DFT results

crystal & case & theory & remark & result \\
\hline
OH-terminated amorphous SiO$_{2}$ (4.1 OH nm⁻²) & reaction O-H* + ZnEt2 → O-ZnEt* + C2H6 (ZnEt2 = diethylzinc) at a full inhibitor layer of (dimethylamino)trimethylsilane (bound by SiMe3(NMe2) + H* → SiC3H9* + C2H7N; 2.8 per nm²), less one molecule per cell,, 1.45 nm² supercell & rev-vdW-DF2//r²SCAN+rVV10 & not checked against measurements; one patch of a glass that a learned potential made; the slab has a lower form & transition-state energy relative to the separated reactants 0.33 eV; activation barrier relative to the adsorbed state 0.96 eV; reaction energy from the separated reactants to the adsorbed products -1.45 eV; overall energy change of reaction from isolated reactants to isolated products -1.19 eV \\
OH-terminated amorphous HfO$_{2}$ (6.7 OH nm⁻²) & reaction O-H* + Hf(OtBu)4 → O-Hf(OtBu)3* + tBuOH (Hf(OtBu)4 = tetrakis(tert-butoxo)hafnium) at a full inhibitor layer of butanethiol (bound by BuSH + OH* → C4H9S* + H2O; 3.3 per nm²), less one molecule per cell,, 1.19 nm² supercell & r²SCAN+rVV10 & not checked against measurements; an unconfirmed saddle; one patch of a glass that a learned potential made & transition-state energy relative to the separated reactants -0.71 eV; inhibitor-induced shift in transition-state energy (inhibited minus uninhibited surface, each at its best site) 1.37 eV \\